Calculated properties

La4Hf2TiO12 (R-3) was studied in r2SCAN, where its calculated band gap equals 3.4 eV.
Within PET-OMAD-S (machine-learned potential), Li4Ti4Pt4Al3Ga (I4mm) is found to have a formation energy per atom of -0.5 eV per atom.